Calculations on La7Y (Fm-3m, #225) with r²SCAN yield an unscreened Drude plasma energy of 3.23 eV, a position of the lowest plasmon resonance of 9.46 eV, a plasmonic FOM (−Re ε/Im ε) at 633 nm of 0.64, a solar absorptance αs (opaque) of 27 %, a visible light transmittance of a 10 nm film of 21 % and an average imaginary part of the interband relative permittivity (800–2500 nm) of 58.

Calculations on La2PdGa2 (C2/m, #12) with r²SCAN yield an unscreened Drude plasma energy of 2.24 eV, a minimum Drude plasma frequency over polarization directions of 1.98 eV, a position of the lowest plasmon resonance of 12.31 eV, a solar absorptance αs (opaque) of 42 %, a visible light transmittance of a 10 nm film of 19 % and a width of the hyperbolic region of 0.00 eV.

With r²SCAN, we obtain for Sr2Rh4GaSb3 (P-4m2, #115) an unscreened Drude plasma energy of 3.52 eV, a minimum Drude plasma frequency over polarization directions of 2.88 eV, a position of the lowest plasmon resonance of 13.57 eV, a plasmonic FOM (−Re ε/Im ε) at 633 nm of 0.27, a solar absorptance αs (opaque) of 41 % and a visible light transmittance of a 10 nm film of 37 %.

Calculations on ScZr2 (Cmcm, #63) with r²SCAN yield an unscreened Drude plasma energy of 3.10 eV, a position of the lowest plasmon resonance of 8.96 eV, a plasmonic FOM (−Re ε/Im ε) at 633 nm of 0.04, a solar absorptance αs (opaque) of 40 %, a visible light transmittance of a 10 nm film of 18 % and a width of the hyperbolic region of 0.00 eV.

With r²SCAN, we obtain for Sr2Pt4Al5 (Fmmm) an unscreened Drude plasma energy of 3.35 eV, a minimum Drude plasma frequency over polarization directions of 2.85 eV, a position of the lowest plasmon resonance of 12.17 eV, a plasmonic FOM (−Re ε/Im ε) at 633 nm of 0.27, a solar absorptance αs (opaque) of 40 % and a visible light transmittance of a 10 nm film of 27 %.

With r²SCAN, we obtain for Hf2TaC3 (Pnma) an unscreened Drude plasma energy of 5.13 eV, a minimum Drude plasma frequency over polarization directions of 4.91 eV, a position of the lowest plasmon resonance of 22.51 eV, a solar absorptance αs (opaque) of 49 %, a visible light transmittance of a 10 nm film of 49 % and a width of the hyperbolic region of 0.00 eV.

With r²SCAN, we obtain for CaPt5As (P4/mmm, #123) an unscreened Drude plasma energy of 4.44 eV, a minimum Drude plasma frequency over polarization directions of 4.11 eV, a solar absorptance αs (opaque) of 41 %, a visible light transmittance of a 10 nm film of 15 %, a width of the hyperbolic region of 0.00 eV and an average imaginary part of the interband relative permittivity (800–2500 nm) of 27.

Calculations on PtCuAu (I4mm) with r²SCAN yield an unscreened Drude plasma energy of 7.07 eV, a minimum Drude plasma frequency over polarization directions of 6.72 eV, a plasmonic FOM (−Re ε/Im ε) at 633 nm of 0.57, a solar absorptance αs (opaque) of 32 %, a visible light transmittance of a 10 nm film of 26 % and a width of the hyperbolic region of 0.00 eV.

With r²SCAN, we obtain for Zr4C2BiP (P-6m2, #187) an unscreened Drude plasma energy of 3.50 eV, a minimum Drude plasma frequency over polarization directions of 1.47 eV, a position of the lowest plasmon resonance of 18.53 eV, a plasmonic FOM (−Re ε/Im ε) at 633 nm of 0.04, a solar absorptance αs (opaque) of 43 % and a visible light transmittance of a 10 nm film of 30 %.

Calculations on YbAu3Ga7 (R-3c, #167) with r²SCAN yield an unscreened Drude plasma energy of 3.71 eV, a minimum Drude plasma frequency over polarization directions of 3.01 eV, a position of the lowest plasmon resonance of 14.40 eV, a plasmonic FOM (−Re ε/Im ε) at 633 nm of 0.26, a solar absorptance αs (opaque) of 33 % and a visible light transmittance of a 10 nm film of 13 %.

With r²SCAN, we obtain for Y4MgAl12 (Im-3m, #229) an unscreened Drude plasma energy of 3.74 eV, a position of the lowest plasmon resonance of 14.30 eV, a plasmonic FOM (−Re ε/Im ε) at 633 nm of 0.23, a solar absorptance αs (opaque) of 33 %, a visible light transmittance of a 10 nm film of 14 % and an average imaginary part of the interband relative permittivity (800–2500 nm) of 51.

Calculations on Sr2RhZrO6 (Fm-3m, #225) with r²SCAN yield an unscreened Drude plasma energy of 2.03 eV, a position of the lowest plasmon resonance of 0.97 eV, a width of the transparent region above the plasmon frequency of 3.17 eV, a solar absorptance αs (opaque) of 81 %, a visible light transmittance of a 10 nm film of 89 % and an average imaginary part of the interband relative permittivity (800–2500 nm) of 0.17.

With r²SCAN, we obtain for SrIrGa3 (Cmcm, #63) an unscreened Drude plasma energy of 3.46 eV, a minimum Drude plasma frequency over polarization directions of 3.18 eV, a position of the lowest plasmon resonance of 13.05 eV, a plasmonic FOM (−Re ε/Im ε) at 633 nm of 0.21, a solar absorptance αs (opaque) of 42 % and a visible light transmittance of a 10 nm film of 25 %.

With r²SCAN, we obtain for Pd3CuAl2 (P4/mmm, #123) an unscreened Drude plasma energy of 6.90 eV, a minimum Drude plasma frequency over polarization directions of 6.67 eV, a position of the lowest plasmon resonance of 16.39 eV, a plasmonic FOM (−Re ε/Im ε) at 633 nm of 0.98, a solar absorptance αs (opaque) of 31 % and a visible light transmittance of a 10 nm film of 41 %.

Calculations on BaSi6 (Im-3m) with r²SCAN yield an unscreened Drude plasma energy of 4.07 eV, a position of the lowest plasmon resonance of 13.83 eV, a solar absorptance αs (opaque) of 54 %, a visible light transmittance of a 10 nm film of 47 % and an average imaginary part of the interband relative permittivity (800–2500 nm) of 17.

With r²SCAN, we obtain for Y3MgZn4 (R-3m) an unscreened Drude plasma energy of 3.58 eV, a minimum Drude plasma frequency over polarization directions of 3.22 eV, a position of the lowest plasmon resonance of 12.87 eV, a solar absorptance αs (opaque) of 43 %, a visible light transmittance of a 10 nm film of 25 % and a width of the hyperbolic region of 0.00 eV.

With r²SCAN, we obtain for CaHf2N3 (P63/mmc, #194) an unscreened Drude plasma energy of 4.40 eV, a minimum Drude plasma frequency over polarization directions of 3.18 eV, a position of the lowest plasmon resonance of 14.17 eV, an interband absorption edge of 0.85 eV, a plasmonic FOM (−Re ε/Im ε) at 633 nm of 0.23 and a solar absorptance αs (opaque) of 54 %.

With r²SCAN, we obtain for VW6Mo (Cmmm) an unscreened Drude plasma energy of 6.90 eV, a minimum Drude plasma frequency over polarization directions of 6.84 eV, a position of the lowest plasmon resonance of 15.73 eV, a plasmonic FOM (−Re ε/Im ε) at 633 nm of 0.01, a solar absorptance αs (opaque) of 38 % and a visible light transmittance of a 10 nm film of 19 %.

Calculations on MgZrTi (P4/nmm, #129) with r²SCAN yield an unscreened Drude plasma energy of 3.16 eV, a minimum Drude plasma frequency over polarization directions of 1.85 eV, a position of the lowest plasmon resonance of 14.56 eV, a plasmonic FOM (−Re ε/Im ε) at 633 nm of 0.29, a solar absorptance αs (opaque) of 35 % and a visible light transmittance of a 10 nm film of 17 %.

Calculations on TiAuIn (P63/mmc, #194) with r²SCAN yield an unscreened Drude plasma energy of 3.24 eV, a position of the lowest plasmon resonance of 12.43 eV, a solar absorptance αs (opaque) of 47 %, a visible light transmittance of a 10 nm film of 29 %, a width of the hyperbolic region of 0.00 eV and an average imaginary part of the interband relative permittivity (800–2500 nm) of 36.

With r²SCAN, we obtain for V2Mo (I4/mmm, #139) an unscreened Drude plasma energy of 6.94 eV, a minimum Drude plasma frequency over polarization directions of 6.27 eV, a position of the lowest plasmon resonance of 11.17 eV, a plasmonic FOM (−Re ε/Im ε) at 633 nm of 0.06, a solar absorptance αs (opaque) of 33 % and a visible light transmittance of a 10 nm film of 15 %.

Calculations on Sc5Mg2Ir2Pd (P4/mbm, #127) with r²SCAN yield an unscreened Drude plasma energy of 2.63 eV, a minimum Drude plasma frequency over polarization directions of 2.00 eV, a position of the lowest plasmon resonance of 12.26 eV, a plasmonic FOM (−Re ε/Im ε) at 633 nm of 0.33, a solar absorptance αs (opaque) of 42 % and a visible light transmittance of a 10 nm film of 32 %.

With r2SCAN+rVV10, we obtain for Y3Bi2Te (P-3m1, #164) an unscreened Drude plasma energy of 3.69 eV, a minimum Drude plasma frequency over polarization directions of 3.41 eV, a position of the lowest plasmon resonance of 15.25 eV, a solar absorptance αs (opaque) of 61 %, a visible light transmittance of a 10 nm film of 36 % and a width of the hyperbolic region of 0.00 eV.

With r²SCAN, we obtain for CaNiCuSi2 (I-4m2, #119) an unscreened Drude plasma energy of 5.62 eV, a minimum Drude plasma frequency over polarization directions of 5.42 eV, a position of the lowest plasmon resonance of 15.78 eV, a plasmonic FOM (−Re ε/Im ε) at 633 nm of 0.39, a solar absorptance αs (opaque) of 40 % and a visible light transmittance of a 10 nm film of 48 %.

With r2SCAN+U, we obtain for Ag3FeO4 (I-42m) an unscreened Drude plasma energy of 1.93 eV, a minimum Drude plasma frequency over polarization directions of 1.83 eV, a position of the lowest plasmon resonance of 1.78 eV, a width of the transparent region above the plasmon frequency of 0.00 eV, a solar absorptance αs (opaque) of 61 % and a visible light transmittance of a 10 nm film of 89 %.

With r²SCAN, we obtain for ZrPd8Cu2 (C2/m) an unscreened Drude plasma energy of 3.42 eV, a minimum Drude plasma frequency over polarization directions of 3.22 eV, a position of the lowest plasmon resonance of 8.55 eV, a plasmonic FOM (−Re ε/Im ε) at 633 nm of 0.35, a solar absorptance αs (opaque) of 36 % and a visible light transmittance of a 10 nm film of 20 %.

Calculations on AuSn2P (R3m, #160) with r²SCAN yield an unscreened Drude plasma energy of 6.78 eV, a minimum Drude plasma frequency over polarization directions of 6.30 eV, a position of the lowest plasmon resonance of 13.76 eV, a plasmonic FOM (−Re ε/Im ε) at 633 nm of 0.78, a solar absorptance αs (opaque) of 26 % and a visible light transmittance of a 10 nm film of 15 %.

With r²SCAN, we obtain for Sr2CaRh2 (Immm, #71) an unscreened Drude plasma energy of 3.36 eV, a minimum Drude plasma frequency over polarization directions of 2.81 eV, a position of the lowest plasmon resonance of 6.79 eV, a solar absorptance αs (opaque) of 51 %, a visible light transmittance of a 10 nm film of 34 % and a width of the hyperbolic region of 0.00 eV.

Calculations on LaIr (Cmcm, #63) with r²SCAN yield an unscreened Drude plasma energy of 2.13 eV, a minimum Drude plasma frequency over polarization directions of 1.48 eV, a position of the lowest plasmon resonance of 10.89 eV, a solar absorptance αs (opaque) of 39 %, a visible light transmittance of a 10 nm film of 14 % and a width of the hyperbolic region of 0.00 eV.

Calculations on ordered Ba0.5Sr0.5In (Fm-3m, #225) with r²SCAN yield an unscreened Drude plasma energy of 4.22 eV, a position of the lowest plasmon resonance of 9.52 eV, a plasmonic FOM (−Re ε/Im ε) at 633 nm of 0.39, a solar absorptance αs (opaque) of 35 %, a visible light transmittance of a 10 nm film of 31 % and an average imaginary part of the interband relative permittivity (800–2500 nm) of 21.

With r²SCAN, we obtain for HfBe5 (P6/mmm, #191) an unscreened Drude plasma energy of 3.85 eV, a position of the lowest plasmon resonance of 18.70 eV, a solar absorptance αs (opaque) of 47 %, a visible light transmittance of a 10 nm film of 25 %, a width of the hyperbolic region of 0.00 eV and an average imaginary part of the interband relative permittivity (800–2500 nm) of 27.

Calculations on YMg3Ag4 (P4/mmm, #123) with r²SCAN yield an unscreened Drude plasma energy of 5.97 eV, a minimum Drude plasma frequency over polarization directions of 5.75 eV, a position of the lowest plasmon resonance of 9.35 eV, a plasmonic FOM (−Re ε/Im ε) at 633 nm of 0.95, a solar absorptance αs (opaque) of 25 % and a visible light transmittance of a 10 nm film of 33 %.